Calculated properties

Nb<sub>3</sub>Ni/a-Al<sub>2</sub>O<sub>3</sub> | r²SCAN (remark: a learned potential made the glass; this method failed a lab check: effective work function on HfO₂) | effective work function 3.884 eV
ScSe (100)/LaS (100) | r2SCAN+rVV10 | work of separation 0.73 J/m² | shortest distance across 3.02 Å | contact potential 0.98 eV
Ba<sub>2</sub>PbO<sub>4</sub> (001)/InAs (100) | r2SCAN+rVV10 | work of separation 0.94 J/m² | shortest distance across 2.12 Å | interface dipole -2.22 eV
CaSi/6H-SiC (0001) | r²SCAN | interface energy 1.95 J/m²
WS<sub>2</sub> (0001)/ZnO (0001)A | r2SCAN+rVV10 | work of separation 0.58 J/m² | shortest distance across 2.62 Å | interface dipole -0.55 eV
single-layer BiOBr supported on Pt<sub>3</sub>Sn (111) | r2SCAN+rVV10 with HSE06 band edges (remark: this method failed a lab check: a barrier's change between two contacts, against spectra) | hole barrier 3.009 eV
Sn (100) in contact with B-terminated W<sub>2</sub>B (001) | r2SCAN+rVV10 | work of separation 1.60 J/m² | work of adhesion (at most twice the metal's surface energy) 1.19 J/m² | contact angle 0 degrees | spacing 1.99 Å
CoAl (110) in contact with SrF<sub>2</sub> (111) | r2SCAN+rVV10 | spacing 2.18 Å
Al<sub>x</sub>Ga<sub>1−x</sub>As (x = 0.9375)/AlP<sub>1−x</sub>Sb<sub>x</sub> (x = 0.25) heterojunction on a (110) GaAs substrate | HSE06+SOC | electron barrier from the first layer into the second -0.243 eV | hole barrier from the first layer into the second -0.182 eV | computed first layer's gap 1.964 eV | computed second layer's gap 1.540 eV
Pnma LaYO3(100) on Pm-3m RbMnF3(110) | r2SCAN+rVV10 with HSE06 band edges | valence offset (film less substrate) -0.25 eV | conduction offset (film less substrate) 0.62 eV
ZnSnAs<sub>2</sub> (110)/InGaP<sub>2</sub> (112) [zincblende (110)] heterojunction, lattice match 3 | r2SCAN+rVV10 (remark: not checked against measurements) | valence offset (film less substrate) 0.44 eV | conduction offset (film less substrate) -0.66 eV
MgB<sub>7</sub> (010)/cubic GeTe (110) | r2SCAN+rVV10 | work of separation 1.96 J/m² | shortest distance across 2.07 Å | interface dipole -1.39 eV
P-3m1 Ni2In3(10-10) on C2/c CaAl4O7(100) | r2SCAN+rVV10 | shortest distance across 1.90 Å | interface dipole 1.07 eV
Pnnm CuSe2(010) on I-42m Cu2ZnGeSe4(103) | r2SCAN+rVV10 | shortest distance across 2.34 Å | interface dipole 0.22 eV
TiPt<sub>3</sub>/CdSe (10-10) | r²SCAN | interface energy 1.01 J/m²
PtP<sub>2</sub> (100)/hexagonal CuAlO<sub>2</sub> (10-10) heterojunction | r2SCAN+rVV10 with HSE06 band edges | valence offset (film less substrate) 1.62 eV | conduction offset (film less substrate) -0.12 eV
KNbO<sub>3</sub>/BaTiO<sub>3</sub> heterojunction on a (001) KNbO<sub>3</sub> substrate | a dielectric-dependent hybrid+SOC (remark: this method failed a lab check: barrier for electrons) | electron barrier from the first layer into the second 0.438 eV
TiAl<sub>3</sub> (001)/TiO<sub>2</sub> (112) [I4<sub>1</sub>/amd] | r2SCAN+rVV10 | shortest distance across 1.86 Å | interface dipole -1.11 eV
P63/mmc Zn(0001) on P63/m Si3N4(0001) | r2SCAN+rVV10 (remark: this method failed a lab check: work of separation) | work of separation 1.54 J/m²
Sr<sub>4</sub>P<sub>2</sub>O (001)/Si (100) | r2SCAN+rVV10 | work of separation 1.42 J/m² | shortest distance across 2.28 Å | interface dipole -1.74 eV
ZnF<sub>2</sub> (110)/ZrSiO<sub>4</sub> (100) heterojunction | r2SCAN+rVV10 with HSE06 band edges | valence offset (film less substrate) -0.44 eV | conduction offset (film less substrate) -0.77 eV
film of tetragonal CdZnTe2(100) [zincblende (110)] on orthorhombic LaCrO3(001) | r2SCAN+rVV10 with HSE06 band edges | valence offset (film less substrate) 1.64 eV | conduction offset (film less substrate) -1.23 eV
KI (100)/cubic C (100) | r2SCAN+rVV10 | work of separation 0.36 J/m² | shortest distance across 3.32 Å | interface dipole -0.62 eV
Fm-3m Au(111) on Fm-3m CaF2(111) | r2SCAN+rVV10 | shortest distance across 2.81 Å | interface dipole 0.53 eV